We ran HSE06 (partly with r2SCAN force constants) + T-matrix and Boltzmann transport on a substitutional Mg atom in diamond-cubic germanium (Fd-3m, no. 227) (net charge -2 per defect, number density 1 x 10^20/cm^3, scattering by free charge carriers excluded) (remark: the same calculation in r2SCAN missed its lab check on dopants that give free carriers) and found that its relative lowering of the 300 K lattice thermal conductivity is 42 % and its thermal resistivity increment ΔW (300 K) is 11 m K/kW.
When Mg at an interstitial site in zincblende gallium phosphide (F-43m, no. 216) (net charge +2 per defect, number density 1 x 10^20/cm^3, scattering by free charge carriers excluded) is calculated with r2SCAN + T-matrix and Boltzmann transport (remark: this method missed its lab check on dopants that give free carriers; the defect's scattering is probably a little low), the relative lowering of the 300 K lattice thermal conductivity is 43 % and the thermal resistivity increment ΔW (300 K) is 7.2 m K/kW.
We ran r2SCAN + T-matrix and Boltzmann transport on Sb substituting for Si in beta-silicon nitride (defect charge -1, off-center Sb resembling an interstitial next to a vacancy, scattering by free carriers excluded, 1e20 defects per cm³, mean over crystal directions) (remark: this method missed its lab check on dopants that give free carriers; the defect's scattering is probably a little low; this method makes the pure crystal's conductivity far too high; a defect's relative effect may be much too large) and found that its relative lowering of the 300 K lattice thermal conductivity is 69 %.
When Zr substituting for In in zincblende indium arsenide (net charge +1 per defect, number density 1 x 10^20/cm^3, scattering by free charge carriers excluded) is calculated with PBEsol (partly with r2SCAN force constants) + T-matrix and Boltzmann transport (remark: the same calculation in r2SCAN missed its lab check on dopants that give free carriers; the defect's scattering is probably a little low; the host's gap nearly or wholly closes in this functional), the relative lowering of the 300 K lattice thermal conductivity is 42 % and the thermal resistivity increment ΔW (300 K) is 34 m K/kW.
When Gd on C's site in 3C-SiC (F-43m) (charge +3, Gd relaxed off the site, no free-carrier scattering, 1e20 defects/cm³) is calculated with PBEsol (partly with r2SCAN force constants) + T-matrix and Boltzmann transport (remark: the same calculation in r2SCAN missed its lab check on dopants that give free carriers; the defect's scattering is probably a little low; may not be converged in the phonon mesh; from a small supercell, whose images affect the defect strongly), the relative lowering of the 300 K lattice thermal conductivity is 77 % and the thermal resistivity increment ΔW (300 K) is 6.9 m K/kW.
When Ta on Al's site in zinc-blende AlAs (F-43m) (neutral, 2 unpaired electrons, 1e20 defects/cm³) is calculated with r2SCAN + T-matrix and Boltzmann transport (remark: this method missed its lab check; leaves out scattering by the defect's spin or reorientation), the relative lowering of the 300 K lattice thermal conductivity is 69 % and the thermal resistivity increment ΔW (300 K) is 23 m K/kW.
When Cu at an interstitial site in zincblende gallium arsenide (F-43m, no. 216) (net charge +1 per defect, number density 1 x 10^20/cm^3, scattering by free charge carriers excluded) is calculated with HSE06 (partly with r2SCAN force constants) + T-matrix and Boltzmann transport (remark: the same calculation in r2SCAN missed its lab check on dopants that give free carriers; the defect's scattering is probably a little low; rough, as it relaxed to another structure than r2SCAN's; that move may be an artifact of one k-point), the relative lowering of the 300 K lattice thermal conductivity is 49 % and the thermal resistivity increment ΔW (300 K) is 21 m K/kW.
When H on O's site in β-Ga2O3 (C2/m) (threefold (two tetrahedral Ga neighbors) O site, charge +1, no free-carrier scattering, 1e20 defects/cm³, averaged over directions) is calculated with r2SCAN + T-matrix and Boltzmann transport (remark: this method missed its lab check on dopants that give free carriers; the defect's scattering is probably a little low; probably a little high, from the phonon mesh), the relative lowering of the 300 K lattice thermal conductivity is 9.5 % and the thermal resistivity increment ΔW (300 K) is 5.6 m K/kW.
We ran HSE06 (partly with r2SCAN force constants) + T-matrix and Boltzmann transport on Ni at an interstitial site in diamond cubic silicon (Fd-3m, no. 227) (neutral defects at 1e20 cm⁻³) (remark: the same calculation in r2SCAN missed its lab check; rough, as an atom is too loosely held to be harmonic) and found that its relative lowering of the 300 K lattice thermal conductivity is 53 % and its thermal resistivity increment ΔW (300 K) is 6.6 m K/kW.
When Mg on Zn's site in wurtzite ZnO (P63mc) (neutral, 1e20 defects/cm³, averaged over directions) is calculated with PBEsol (partly with r2SCAN force constants) + T-matrix and Boltzmann transport (remark: the same calculation in r2SCAN missed its lab check), the relative lowering of the 300 K lattice thermal conductivity is 9.3 % and the thermal resistivity increment ΔW (300 K) is 2.2 m K/kW.
When Zr on Al's site in alpha-Al2O3 (R-3c) (charge +1, no free-carrier scattering, 1e20 defects/cm³, averaged over directions) is calculated with HSE06 (partly with r2SCAN force constants) + T-matrix and Boltzmann transport (remark: the same calculation in r2SCAN missed its lab check on dopants that give free carriers; the defect's scattering is probably a little low), the relative lowering of the 300 K lattice thermal conductivity is 26 % and the thermal resistivity increment ΔW (300 K) is 9.3 m K/kW.
We ran PBEsol (partly with r2SCAN force constants) + T-matrix and Boltzmann transport on As at an interstitial site in c-boron phosphide (net charge -1 per defect, number density 1 x 10^20/cm^3, scattering by free charge carriers excluded) (remark: the same calculation in r2SCAN missed its lab check on dopants that give free carriers; from a small supercell, whose images affect the defect strongly) and found that its relative lowering of the 300 K lattice thermal conductivity is 74 % and its thermal resistivity increment ΔW (300 K) is 5.8 m K/kW.
When Ni at an interstitial site in carbon (Fd-3m, no. 227) (neutral defects at 1e20 cm⁻³) is calculated with r2SCAN + T-matrix and Boltzmann transport (remark: this method missed its lab check), the relative lowering of the 300 K lattice thermal conductivity is 86 % and the thermal resistivity increment ΔW (300 K) is 2.5 m K/kW.
When Ta substituting for In in cubic indium phosphide (F-43m, no. 216) (net charge +2 per defect, number density 1 x 10^20/cm^3, scattering by free charge carriers excluded) is calculated with HSE06 (partly with r2SCAN force constants) + T-matrix and Boltzmann transport (remark: the same calculation in r2SCAN missed its lab check on dopants that give free carriers; the defect's scattering is probably a little low; from a small supercell, whose images affect the defect strongly), the relative lowering of the 300 K lattice thermal conductivity is 65 % and the thermal resistivity increment ΔW (300 K) is 26 m K/kW.
We ran HSE06 (partly with r2SCAN force constants) + T-matrix and Boltzmann transport on Sb on Al's site in wurtzite AlN (P63mc) (charge -2, no free-carrier scattering, 1e20 defects/cm³, averaged over directions) (remark: the same calculation in r2SCAN missed its lab check on dopants that give free carriers; the defect's scattering is probably a little low; from a small supercell, whose images affect the defect strongly) and found that its relative lowering of the 300 K lattice thermal conductivity is 76 % and its thermal resistivity increment ΔW (300 K) is 9.4 m K/kW.
When Li on In's site in bixbyite In2O3 (Ia-3) (C2-symmetric In site, charge -2, no free-carrier scattering, 1e20 defects/cm³) is calculated with HSE06 (partly with r2SCAN force constants) + T-matrix and Boltzmann transport (remark: the same calculation in r2SCAN missed its lab check on dopants that give free carriers; the defect's scattering is probably a little low; the change in the bonds probably reaches beyond the atoms calculated; rough, as an atom is too loosely held to be harmonic), the relative lowering of the 300 K lattice thermal conductivity is 21 % and the thermal resistivity increment ΔW (300 K) is 21 m K/kW.
We ran r2SCAN + T-matrix and Boltzmann transport on W substituting for In in indium gallium zinc oxide (R3m, no. 160) (orientationally averaged, ordered configuration, 1×10²⁰ cm⁻³ defects in the +3 charge state, without scattering by free carriers) (remark: this method missed its lab check on dopants that give free carriers; the defect's scattering is probably a little low; the change in the bonds probably reaches beyond the atoms calculated; the real, disordered material conducts heat much less well; probably a little high, from the phonon mesh) and found that its relative lowering of the 300 K lattice thermal conductivity is 34 % and its thermal resistivity increment ΔW (300 K) is 21 m K/kW.
When Na at an interstitial site in boron nitride (F-43m, no. 216) (net charge +1 per defect, number density 1 x 10^20/cm^3, scattering by free charge carriers excluded) is calculated with HSE06 (partly with r2SCAN force constants) + T-matrix and Boltzmann transport (remark: the same calculation in r2SCAN missed its lab check on dopants that give free carriers; the defect's scattering is probably a little low), the relative lowering of the 300 K lattice thermal conductivity is 62 % and the thermal resistivity increment ΔW (300 K) is 1.8 m K/kW.
We ran r2SCAN + T-matrix and Boltzmann transport on Nb substituting for Mg in rocksalt magnesium oxide (net charge +3 per defect, number density 1 x 10^20/cm^3, scattering by free charge carriers excluded) (remark: this method missed its lab check on dopants that give free carriers; the defect's scattering is probably a little low) and found that its relative lowering of the 300 K lattice thermal conductivity is 31 % and its thermal resistivity increment ΔW (300 K) is 8.3 m K/kW.
We ran HSE06 (partly with r2SCAN force constants) + T-matrix and Boltzmann transport on Si on Sb's site in AlSb (F-43m) (charge -1, no free-carrier scattering, 1e20 defects/cm³) (remark: the same calculation in r2SCAN missed its lab check on dopants that give free carriers; the defect's scattering is probably a little low) and found that its relative lowering of the 300 K lattice thermal conductivity is 50 % and its thermal resistivity increment ΔW (300 K) is 15 m K/kW.
We ran HSE06 (partly with r2SCAN force constants) + T-matrix and Boltzmann transport on interstitial Cu in cubic BAs (F-43m) (charge +1, no free-carrier scattering, 1e20 defects/cm³) (remark: the same calculation in r2SCAN missed its lab check on dopants that give free carriers) and found that its relative lowering of the 300 K lattice thermal conductivity is 90 % and its thermal resistivity increment ΔW (300 K) is 5.6 m K/kW.
We ran HSE06 (partly with r2SCAN force constants) + T-matrix and Boltzmann transport on Nb substituting for Ge in zincblende GeSi (modeled as ordered, net defect charge -1 e, 2S = 2, defects at 1 × 10²⁶ m⁻³, scattering by free carriers omitted) (remark: the same calculation in r2SCAN missed its lab check on dopants that give free carriers; leaves out scattering by the defect's spin or reorientation; from a small supercell, whose images affect the defect strongly; the real, disordered material conducts heat much less well) and found that its relative lowering of the 300 K lattice thermal conductivity is 62 % and its thermal resistivity increment ΔW (300 K) is 12 m K/kW.
When F substituting for O in monoclinic zirconia (3-fold O site, q = +1, 1e20 cm⁻³ defects, no phonon-carrier scattering, isotropic average) is calculated with PBEsol (partly with r2SCAN force constants) + T-matrix and Boltzmann transport (remark: the same calculation in r2SCAN missed its lab check on dopants that give free carriers; the defect's scattering is probably a little low; the host's anharmonic force constants fit less well than usual), the relative lowering of the 300 K lattice thermal conductivity is 3.2 % and the thermal resistivity increment ΔW (300 K) is 3.0 m K/kW.